Computed values

Compound  Symmetry  System  Theory  Remark  Electron work function [eV]
ScHf2C3  P-3m1  (10-10) surface, 8.5 Å film  GGA-PBEsol  -  3.86
NiAl$_{4}$(001) slab  I4/m  7.7-Å-thick slab  GGA-PBE  -  4.15
Heusler MnRh2Sn  Fm-3m  (110) surface, 8.8 Å film  DFT-LDA  -  4.87
SrCu$_{2}$As$_{2}$(101) slab  I4/mmm  11.6-Å-thick slab  GGA-PBEsol  -  4.67
PtPdTe$_{4}$(010) slab  P2$_{1}$/c  9.9-Å-thick slab  LAK  -  4.46
fct FePt(110) slab  -  3.8-Å-thick slab  GGA-PBEsol  -  5.12
PdNiSi$_{2}$(010) slab  Pmc2$_{1}$  17.5-Å-thick slab  GGA-PBEsol  -  4.38
MoCr$_{2}$Ge$_{6}$(001) slab  C222  6.7-Å-thick slab  GGA-PBE  doubtful  4.45